Calculated properties

Crystal & Symmetry & Theory & Mean atomic volume [Å3/atom] \\
\hline
Ba₄InSn₃ & Pmm2 & DFT-r2SCAN & 40.5 \\